According to GGA-PBE, PtPdIn2 intermetallic (space group C2/m) has a ⟨d⟩ from the In site to its 12 NNs of 3.001 Å.